First-principles data

r2SCAN+rVV10 gives a 6-atom platinum nucleus on the surface of monolayer WS₂ (most stable 3D or vertical isomer) a shortest Pt-Pt distance within the cluster of 2.50 Å, a shortest distance to a surface S atom of 2.17 Å, a net Bader charge on the cluster of -0.05 e, a net Hirshfeld spin moment on the cluster of 1.9 μB and an adhesion energy against the free cluster frozen in this shape (positive if bound) of 5.75 eV.
PBEsol gives a 5-atom Pt cluster on bare tetragonal W2N(001), of the β-Mo2N type (lowest heaped or upright form) (remark: the surface is metastable, as it has a lower form) a shortest Pt-Pt distance within the cluster of 2.53 Å, a shortest distance to a surface N atom of 2.04 Å, a net Bader charge on the cluster of -2.29 e, a net Hirshfeld spin moment on the cluster of 0.0 μB and an adhesion energy against the free cluster frozen in this shape (positive if bound) of 18.18 eV.
PBEsol predicts that a 6-atom Pt cluster on bare β-Mo2N(001) (lowest heaped or upright form) has a shortest Pt-Pt distance within the cluster of 2.54 Å, a shortest distance to a surface N atom of 2.10 Å, a net Bader charge on the cluster of -2.80 e, a net Hirshfeld spin moment on the cluster of 0.0 μB and an adhesion energy against the free cluster frozen in this shape (positive if bound) of 21.51 eV.
r2SCAN+rVV10 predicts that the clean TiN(100) surface with an adsorbed Pt_4 cluster (most stable of the structures adsorbed flat) has a shortest Pt-Pt distance within the cluster of 2.54 Å, a shortest distance to a surface N atom of 2.07 Å, a net Bader charge on the cluster of -1.96 e, a net Hirshfeld spin moment on the cluster of 0.0 μB and an adhesion energy against the free cluster frozen in this shape (positive if bound) of 10.32 eV.
r2SCAN+rVV10 predicts that adsorbed Pt cluster of size n = 2 on Ir(111) (most stable 3D or vertical isomer) has a shortest Pt-Pt distance within the cluster of 2.30 Å, a shortest distance to a surface Ir atom of 2.53 Å, a net Bader charge on the cluster of -0.23 e, a net Hirshfeld spin moment on the cluster of 0.0 μB and an adhesion energy against the free cluster frozen in this shape (positive if bound) of 4.30 eV.
PBEsol predicts that Pt_5 cluster on the bare (0001) surface of θ-TaN with Ta as the outermost layer (most stable 3D or vertical isomer) has a shortest Pt-Pt distance within the cluster of 2.58 Å, a shortest distance to a surface Ta atom of 2.52 Å, a net Bader charge on the cluster of -3.44 e, a net Hirshfeld spin moment on the cluster of 0.0 μB and an adhesion energy against the free cluster frozen in this shape (positive if bound) of 22.82 eV.
r2SCAN+rVV10 gives adsorbed Pt cluster of size n = 6 on Ta(110) (most stable of the structures adsorbed flat) a shortest Pt-Pt distance within the cluster of 2.78 Å, a shortest distance to a surface Ta atom of 2.54 Å, a net Bader charge on the cluster of -5.40 e, a net Hirshfeld spin moment on the cluster of 0.0 μB and an adhesion energy against the free cluster frozen in this shape (positive if bound) of 35.49 eV.